DFT results

crystal	symmetry	system	theory	remark	result
CH3C overlayer on ScSi(010) (mixed Sc/Si termination, c < a < b)	-	in-plane cell area 1.16 nm²	rev-vdW-DF2	not checked against measurements	integral formation energy per adsorbate at 6.0 nm⁻², CH4(g)/H2(g) references 1.97 eV; integral formation energy per adsorbate at 6.9 nm⁻², CH4(g)/H2(g) references 2.02 eV; integral formation energy per adsorbate at 7.7 nm⁻², CH4(g)/H2(g) references 2.10 eV; integral formation energy per adsorbate at 8.6 nm⁻², CH4(g)/H2(g) references 2.21 eV
pyridine adsorbed on Si(100)-(2×1), with one OH and one H on each dimer, and every OH on the same side of the row	-	coverage 0.85 per nm², intact	HSE06-D3//r2SCAN+rVV10	not checked against measurements	binding energy to the surface (negative if bound) -0.77 eV
Al	Fm-3m	Si-N pair (Si on Al's site and interstitial N), 108-site supercell, 3.34 Å apart, sharing 2 host neighbours, N beside 4 Al	PBEsol on rescaled r2SCAN geometries	not checked against measurements; takes r2SCAN's k-mesh correction, which is too large for this functional	pair binding energy (positive when binding is favorable) 0.041 eV
the gas-phase dissociation Si(NEt2)(OMe)2⁺ → Si(OMe)2⁺ + NEt2	-	-	ωB97M-V//ωB97X-D3(BJ)	not checked against measurements	reaction energy for dissociation at 0 K 4.94 eV
solid Ga(C6H14NS)2Cl (C6H14NS has SMILES CN(C)CC(C)(C)[S-])	-	molecular crystal, space group P212121, 4 formula units per primitive cell, hypothetical packing copied from the In analogue	PBE0-D4//rev-vdW-DF2	the same calculation in rev-vdW-DF2 missed its lab check on differences between like compounds	electronic energy change on sublimation (no vibrational terms) 112.3 kJ mol⁻¹; estimated sublimation enthalpy ΔH_sub at 298 K (static ΔE_sub − 2RT) 107.3 kJ mol⁻¹; D4 contribution to ΔE_sub (static) 114.3 kJ mol⁻¹
amorphous Al2O3 with 7.2 OH/nm²	-	reaction C4H11O3Si* + H* → Si(nBu)(OH)3 at a full inhibitor layer of butyltrihydroxysilane (bound by Si(nBu)(OH)3 + OH* → SiC4H11O3* + H2O; 3.6 per nm²), A = 1.11 nm² per cell	transition-state theory on r2SCAN+rVV10	this method missed its lab check on layers' densities and losses; one patch of a glass that a learned potential made; the slab has a lower form; with estimated vibrations	log10 of the site-normalized net reaction rate in s⁻¹ at 150 °C, with competing channels neglected -11.9; log10 of the site-normalized net reaction rate in s⁻¹ at 250 °C, with competing channels neglected -6.0; log10 of the site-normalized net reaction rate in s⁻¹ at 350 °C, with competing channels neglected -1.9; log10 of the site-normalized net reaction rate in s⁻¹ at 450 °C, with competing channels neglected 0.9
bare tungsten(110)	-	tricarbonyl(trimethylenemethane)ruthenium adsorbed on a full inhibitor layer of butanal (bound by butanal → C4H7O* + ½ H2; 4.0 per nm²), less one molecule per cell,, A = 1.48 nm² per cell	r2SCAN+rVV10	it binds more strongly between the inhibitors	nearest-neighbour distance from the molecule's O to surface W 2.30 Å; Δz of the precursor's Ru from the undisturbed layer's top heavy atom, positive above it 0.5 Å; net Bader charge of the adsorbed molecule -0.09 e
SnO2 (tetragonal, P42/mnm) with 6.25% W occupancy of the Sn site (1.7×10²¹ cm⁻³)	-	periodic dopants in charge state q = 0, undoped lattice parameters from r2SCAN, w/o SOC	HSE06 on r2SCAN geometries	not checked against measurements; dopant states pin the Fermi level, so the carrier count is an estimate	EF relative to the CB edge (undoped host, rigid bands, equal number of added electrons) 0.676 eV; N(EF) of the undoped host with rigid bands filled to the same electron concentration 8.8e+20 per eV per cm³
a-In–Ga–Zn–O with cation ratio In:Ga:Zn = 1:1:4	-	In atom (bonded to 5 O at 2.10 to 2.31 Å), defect-free quenched configuration #3	r2SCAN with semicore states	such values missed their lab check, which had only other elements; a learned potential made the glass	indium-115 quadrupolar coupling C_Q -150 MHz
reactant complex (RC) for the ligand-exchange reaction Ni(CH2CHCH2)2 + Al(CH3)3 → Ni(CH2CHCH2)(CH3) + Al(CH2CHCH2)(CH3)2 in the gas phase	-	2S+1 = 1	r2SCAN-D4//ωB97X-D3(BJ)	not checked against measurements	enthalpy minus the summed enthalpies of the isolated reactants, all at 298 K -31.6 kJ mol⁻¹
a-In–Ga–Zn–O with cation ratio In:Ga:Zn = 4:2:3	-	In atom (with a share of the trapped electrons; neighbours O at 2.09, 2.21, 2.23, 2.35 and 2.44 Å; nearest metal In at 2.84 Å; 2.16 Å from the defect) at an O vacancy (charge 0; the missing O was bonded to 2 In and 2 Zn; nearest metals In at 1.7 Å, In at 2.2 Å, Zn at 2.2 Å, Zn at 2.6 Å and In at 3.4 Å)	r2SCAN ΔSCF	not checked against measurements; a learned potential made the glass	In 3d core-level binding energy shift relative to the In average in the defect-free film -0.18 eV
gas-phase dissociation ZrCpBr⁻ → ZrCp⁻ + Br	-	-	ωB97M-V//ωB97X-D3(BJ)	not checked against measurements; a ground state's spin is unsure; spin-contaminated	reaction energy for dissociation at 0 K 5.03 eV
AlN(0001) with 3/4 ML NH2 and 1/4 ML NH3 on the top-layer Al atoms	-	reaction N-H* + HfCp2Me2 → N-Hf(C5H5)2Me* + CH4 (HfCp2Me2 = bis(cyclopentadienyl)dimethylhafnium), 1.00 nm² supercell, gas pressure 10 Pa	transition-state theory on optB88-vdW//r2SCAN+rVV10	r2SCAN+rVV10 missed its lab check on sticking probabilities; a higher saddle may lie on the way; an approximate top, which may be no true saddle; the polar slab has an unscreened field; the saddle may be that of another motion; with estimated vibrations	Arrhenius activation energy for reaction from the adsorbed state (250 °C) 2.23 eV; log10 of the forward rate constant from the adsorbed state (s⁻¹) at 250 °C -9.6; log10 kr (reverse reaction, kr in s⁻¹) at 250 °C -7.0; log10 of the reaction probability per surface collision at 250 °C -19.9
the gas-phase dissociative ionization e⁻ + Si(vinyl)F2 → Si(vinyl)F⁺ + F + 2 e⁻	-	-	CCSD(T)//ωB97X-D3(BJ)	not checked against measurements	0 K thermochemical limit for the reaction 13.83 eV
the aqueous reaction H9FN6Si4 (SMILES F[Si]12N[SiH]3N[SiH](N[SiH](N3)N1)N2) + H3PO4 → H12FN6O4PSi4 (SMILES N[SiH]1N[SiH]2N[SiH](N1)N[Si](F)(OP(=O)(O)O)N2)	-	undissociated molecules at 1 mol/L in pure water, no explicit solvent	ωB97M-V/C-PCM//B3LYP-D4	checked against only a few measurements	Gibbs free energy of reaction at 25 °C -125.8 kJ mol⁻¹
ZnO in the flat-layer P6_3/mmc-type hexagonal structure (planarity imposed), 50% of cation sites occupied by Cd	-	cell and ions relaxed to zero stress, single Zn24Cd24O48 SQS cell	PBEsol	the same calculation in HSE06 missed its lab check	calculated Eg (counting any defect levels) 0.12 eV
gaseous Ni(dmamp)2	-	name: bis(1-dimethylamino-2-methyl-2-propoxo)nickel	PBE0-D3(BJ)//ωB97X-D3(BJ)	-	Eel(S = 1) − Eel(S = 0) 0.07 eV
rocksalt TiN	-	carbon interstitial, at the energy minimum of the migration path	PBEsol	not checked against measurements	P_min, lowest principal value of the elastic dipole tensor Pij (P > 0 for expansion) 13.1 eV; middle principal value of the elastic dipole tensor Pij (positive = expands the crystal) 23.9 eV; largest principal value of the elastic dipole tensor (positive for lattice expansion) 23.9 eV
a-In–Ga–Zn–O with cation ratio In:Ga:Zn = 1:3:2	-	Ga atom (neighbours O at 1.82, 1.83, 1.84 and 1.93 Å; nearest metal Ga at 3.09 Å), defect-free quenched configuration #5	r2SCAN ΔSCF	not checked against measurements; a learned potential made the glass	Ga 2p core-level binding energy shift relative to the Ga average in the defect-free film -0.11 eV
monoclinic HfO2	P21/c	ruthenium interstitial, charge state 0	r2SCAN	-	Bader charge of one Hf atom 3.1 Å from the defect center 2.61 e; avg. Bader charge (2 O sites, 3.2 Å from defect center) -1.36 e; Bader charge of one O atom 3.3 Å from the defect center -1.36 e; Bader charge of one Hf atom 3.4 Å from the defect center 2.64 e; Bader charge of one O atom 4.1 Å from the defect center -1.34 e; Bader charge of one Hf atom 4.8 Å from the defect center 2.64 e
4H-SiC(0001) with single-bilayer steps and hydrogen passivation everywhere but the reaction site	-	reaction PH3(g) → PH2* + H* (dissociative adsorption; PH2 goes to the Si atom and H to the C atom) at an atom of a step's edge and a top atom bonded to it (bare C and bare Si), A = 2.62 nm² per surface cell	r2SCAN+rVV10	-	bond distance of the new P-Si bond in the product state 2.27 Å; bond distance of the new H-C bond in the product state 1.10 Å
conversion of [Ge(HO2)(OH)3(H2O)] to [Ge(HO2)2(OH)2(H2O)] in water with uptake of H2O2 and release of H2O	-	ligand, in any protonation state: peroxide	ωB97M-V/C-PCM//B3LYP-D4 with no outer waters	not checked against measurements, and ωB97M-V/SMD's mean absolute error on binding constants is 8.1 log units	log K value for the reaction at 25 °C -2.8
surface reaction MoCl* + H* → Mo* + HCl* on the Si-terminated Mo3Si(110) surface	-	-	harmonic transition-state theory on r2SCAN+rVV10//rev-vdW-DF2	the same calculation in rev-vdW-DF2 missed its lab check on barriers	log10 of the forward rate coefficient in s⁻¹ per surface site at 200 °C, for unit coverages of the reactants -6.7; log10 of the forward rate coefficient in s⁻¹ per surface site at 300 °C, for unit coverages of the reactants -3.1; log10 of the forward rate coefficient in s⁻¹ per surface site at 400 °C, for unit coverages of the reactants -0.5; log10 of the backward rate constant in site⁻¹ s⁻¹ at 300 °C and unit coverages 12.6
adsorbed SiOC(CH3)(CHC(CH3)(O)) on Ru(10-15)	-	-	rev-vdW-DF2	this method missed its lab check	formation energy relative to CH4(g), H2O(g), SiH4(g) and H2(g) 0.80 eV